Crystal	Space group	Method	Directional harmonic mean hole mass ⟨1/m_h*⟩⁻¹ [mₑ]
ordered Sr0.5Ca0.5Se2	P4/nbm	BLYP+D3	0.436